monoclinic Ta8Nb3 in C2/m, #12 by SevenNet-l3i5 (machine-learned potential) → ΔHf -0.01 eV per atom
triclinic Mg2ZnCdO4 in P-1, #2 by r²SCAN → ΔHf -2.16 eV per atom
monoclinic Cd6SSeTe4 in Cm, #8 by DFT-LDA (remark: doubtful: it includes the strain energy of another functional's geometry) → ΔHf -0.32 eV per atom
monoclinic NbTa3C2 in C2/m, #12 by GGA-PBEsol → ΔHf -0.63 eV per atom
tetragonal Zn2SSe in I41/amd, #141 by GGA-PBEsol → ΔHf -0.46 eV per atom
trigonal PbGeSi in P-3m1, #164 by r²SCAN → ΔHf 0.16 eV per atom
trigonal CsRbPdC2 in P3m1, #156 by HSE → ΔHf -0.04 eV per atom
tetragonal TaCo2In in P4/mmm, #123 by RPA@PBEsol (remark: doubtful: it includes the strain energy of another functional's geometry) → ΔHf -0.09 eV per atom